Yb(OH)2Cl (P21/m) by r2SCAN+rVV10 → bulk modulus 63 GPa
HfZrFe₂ (P4/mmm) by r²SCAN → mean atoms-in-molecules (AIM) charge on Hf 1.22 e, mean atoms-in-molecules (AIM) charge on Zr 1.27 e, mean atoms-in-molecules (AIM) charge on Fe -1.25 e
CuZn2SeO6 (C2/c) by r2SCAN shifted to the HSE06 gap → refractive index n at 22° from [100] (λ = 589 nm) 1.98, refractive index n for 589 nm light polarised at 18° to the c axis 2.05, nb(589 nm) 2.11
C₁₀H₈CdCl₂N₂ (C2/c) by r2SCAN+rVV10 → average Bader volume of N 13.8 Å3, average Bader volume of H 6.4 Å3, average Bader volume of Cd 15.9 Å3, average Bader volume of C 10.0 Å3, average Bader volume of Cl 32.5 Å3
Ta₄Rh₅In (P4/mmm) by r²SCAN → nearest-neighbour Ta–Rh distance 2.74 Å, nearest-neighbour Rh–In distance 2.82 Å
SrHgO₂ (R-3m) by r²SCAN → energy above the convex hull 0.0 meV/atom, cohesion energy 3.84 eV atom⁻¹, theoretical density 6.58 g/cm³, formation energy with SOC -1.864 eV atom⁻¹
Zr2Mn3Ga (R-3m) by r²SCAN → modulus of elasticity in shear 76.1 GPa, E 179 GPa, transverse contraction ratio 0.18, theoretical density 6.86 g/cm³, incompressibility K 91.9 GPa, universal elastic anisotropy (AU) 0.05
Y7Rh2Pd2 (Imm2) by r²SCAN → ħω_p 1.70 eV, RMS Fermi velocity 1.91 ×10⁵ m/s, λ × ρ0 35.7 ×10⁻¹⁶ Ω m², minimum plasma energy ħω_p 1.47 eV, largest principal plasma frequency 1.91 eV, ρλ product along the best axis 26.9 ×10⁻¹⁶ Ω m²